| compound | symmetry | case | theory | remark | result | lab value |
|---|---|---|---|---|---|---|
| ordered BaSe₀.₂₅S₁.₇₅ | #1 | - | DFT (LDA) | doubtful | electron effective mass 0.32 m_e | - |
| ordered Ta₀.₅Nb₀.₅Co₃ | #225 | Zr_{Ta} center, 1 in 4 | rev-vdW-DF2 | doubtful: it includes the strain energy of another functional's geometry | substitution energy E_sub 0.4 eV | - |
| rhombohedral FeBiO₃ | - | - | DFT (PBE) | - | length of lattice vector a 5.619 Å; lattice parameter c 14.02 Å | a = 5.579, c = 13.872 Å (rhombohedral, ceramic, traces of Bi2Fe4O9, XRD Rietveld refinement) |
| AlGa3N4 | Cm | (010) surface, 4.7 Å film | HSEsol | - | computed electronic band gap 2.7 eV | Al0.25Ga0.75N (alloy, amorphous): optical gap = 4.1 eV (film, from transmission cutoff near 300 nm, UV-visible transmission) |
| ordered In₀.₅Ga₀.₅S | #160 | nanosheet, 4 layers | PBE+D3(BJ) | doubtful | ionization potential 6.2 eV | - |
| Ba2PtAuAs2 | P-6m2 | - | DFT (PBEsol) | - | computed electronic band gap 0.0 eV | - |
| Ti2NO | R-3m | (11-20) surface, 9.0 Å film | SevenNet-l3i5 (machine-learned potential) | - | γ_surf 1.9 J m-2 | - |
| W5Mo2 | Fmmm | (100) surface, 7.9 Å film | DFT (PBE) | - | electronic density of states near the Fermi level (within about 0.2 eV) 0.952 states/eV per atom | - |
| ordered Sn₀.₂Ge₀.₈Se₀.₂Te₀.₈ (112̄0) surface | #160 | 4.2 Å film | DFT (PBEsol) | - | ionization potential 4.5 eV | - |
| tetragonal HfO₂ | - | - | DFT (PBEsol) | - | length of lattice vector a 3.552 Å; lattice parameter c 5.131 Å | - |
| V₁₀B₄PbSi | #97 | - | DFT (LDA) | - | electronic density of states near the Fermi level (within about 0.4 eV) 0.526 states/eV per atom | - |
| ordered Ta₀.₅Nb₀.₅SiC₂ | #156 | In_{Si} center (site 1 of 2), 1 in 8 | PW91 | doubtful: it includes the strain energy of another functional's geometry | substitution energy E_sub 1.8 eV | - |
| hcp Y (101̄1) surface | #194 | 5.4 Å film | DFT (PBEsol) | - | γ_surf 1.0 J m-2 | - |
| ordered Ge₁.₅Si₁.₅N₄ | #6 | - | SCAN | doubtful: it includes the strain energy of another functional's geometry | ΔHf -0.7 eV per atom | - |
| Na₃PSe₄ | #114 | - | DFT (PBEsol) | - | directionally averaged hole effective mass (harmonic mean) 0.728 m_e; GH 7.79 GPa; VRH Young's modulus 21.01 GPa; C11 40.59 GPa; C12 14.02 GPa; C13 15.33 GPa | - |
| ordered In₀.₄Ga₀.₆As₀.₈Sb₀.₂ (010) surface | #8 | 6.3 Å film | DFT (PBEsol) | - | mean nearest-neighbour (NN) spacing 2.510 Å; film thickness measured between the outermost atomic centers 4.853 Å; minimum nearest-neighbour distance 2.431 Å | - |
| ScSbSe2Te | R3m | sheet, 1 layer | PET-OMat-S+D3(BJ) (machine-learned potential) | - | cleaving energy 0.4 J m-2 | - |
| BiTaS4 | Cm | - | PET-MAD-S 1.6 (machine-learned potential) | doubtful: it includes the strain energy of another functional's geometry | ΔHf -0.6 eV per atom | - |
| NiCo₂Si₆ (100) surface | #139 | 5.7 Å film | DFT (PBE) | - | γ_surf 1.6 J m-2 | - |
| WGeSi (100) surface | #107 | 6.6 Å film | DFT (PBE) | - | γ_surf 2.3 J m-2 | - |
| Ge₄AsS₂Cl | #6 | - | rev-vdW-DF2 | - | density ρ 4.344 g/cm3; mean nearest-neighbour (NN) spacing 2.452 Å; length of lattice vector a 4.468 Å; lattice parameter b 3.783 Å; lattice parameter c 10.52 Å; lattice parameter β (conventional cell) 90.84 ° | - |
| Ga2Al2NAs2P | Cm | - | DFT (PBE) | - | density ρ 4.212 g/cm3; mean nearest-neighbour (NN) spacing 2.159 Å; length of lattice vector a 10.62 Å; lattice parameter b 7.590 Å; lattice parameter c 7.596 Å; lattice parameter β (conventional cell) 90.12 ° | - |
| cubic TiC (001) surface | - | 4.3 Å film | DFT (PBE) | - | γ_surf 1.8 J m-2 | TiC (Fm-3m): mean surface energy = 1.19 J/m² (face) |
| InSc₂YN₄ | #119 | - | DFT (PBE) | - | computed maximum bandgap in the neighbourhood of the Fermi energy 0.783 eV; computed electronic gap between occupied and empty levels 0.783 eV | - |
| In₄Li₅ (112̄0) surface | #164 | 7.1 Å film | DFT (PBEsol) | - | γ_surf 0.7 J m-2 | - |
| SnCu₃ | #194 | - | PBE+D3 | - | electronic density of states near the Fermi level (within about 0.2 eV) 0.262 states/eV per atom | - |
| ZnHgCdS₃ (112̄0) surface | #156 | 4.0 Å film | MACE-MPA-0 (machine-learned potential) | - | γ_surf 0.2 J m-2 | - |
| CaTiSiO5 | C2/c | neutral Ca vacancy, 32-atom cell, from the pure elements | DFT (PBEsol) | - | energy of formation 10.1 eV | - |
| ordered Ga₀.₅Al₀.₅As | #156 | neutral V_{As} center (next to 1 Al and 3 Ga), under +2.4% of biaxial strain in the (0001) plane, 32-atom cell | hybrid DFT (HSE06) | doubtful | M_tot per cell 0.000 μ_B; highest spin moment of any atom 0.000 μ_B | - |
| Ru₂ThGe₂ | #139 | As_{Ge} center, 1 in 10 | DFT (PBEsol) | - | substitution energy E_sub -0.3 eV | - |
| Hg3ZnSe2Te2 | P1 | - | DFT (r2SCAN) | - | length of lattice vector a 4.405 Å; lattice parameter b 7.653 Å; lattice parameter c 7.693 Å | - |
| γ-AlTi (110) surface | - | 17.9 Å film | DFT (PBE) | - | vacuum work function 4.0 eV | - |